V_O–2F complex near the Al2O3/As-terminated In0.5Ga0.5As(001) interface, a-Al2O3 region, 1.0 Å from interface 1 (top face of As-terminated In0.5Ga0.5As(001) facing Al2O3) by HISS (remark: one site in one model; includes a wider rearrangement of the stack; not checked against measurements) → passivation reaction energy (negative if exothermic) exchanging atoms with F2 molecules (Fermi level at mid-gap of In0.5Ga0.5As) -9.89 eV, passivation reaction energy (negative if exothermic) from 2 HF, releasing H2 (Fermi level at mid-gap of In0.5Ga0.5As) -3.81 eV
bare amorphous-InGaZnO4 surface, band of the Al-O stretch of O bonded to Al, Ga and Zn (mixed with the Ga-O stretch of O bonded to Al, Ga and Zn; skeletal bend at Zn bonded to five O; one mode per cell) at the reacting site before the step AlMe2* → AlMe* + Me* (earlier: AlMe3 monomer dissociates at its bond to Me), lateral cell size 1.2 nm² by PBEsol (remark: such values missed their lab check in r2SCAN+rVV10; one small patch, and a learned potential made the glass) → harmonic wavenumber 850 cm-1
4H-SiC (P63mc), P on C's site next to Ti on Si's site, 4H polytype, charge +1, on the C site with 4 Si at 1.89 Å and the Si site with 4 C at 1.88 to 1.89 Å by r2SCAN (remark: such values missed their lab check) → initial-state Si 2p binding-energy shift from the perfect crystal (one atom 4.5 Å from the defect's centre) 0.46 eV, initial-state Si 2p binding-energy shift from the perfect crystal (one atom 5.5 Å from the defect's centre) 0.68 eV
an O vacancy holding one H in amorphous Ga-Sn oxide (Ga:Sn = 1:1), 6 sampled sites that can trap electrons, Fermi level at the conduction band minimum by HISS (remark: a learned potential made the glass; not checked against measurements) → share of sites whose stable charge is +1 83 %, share of sites whose stable charge is -1 17 %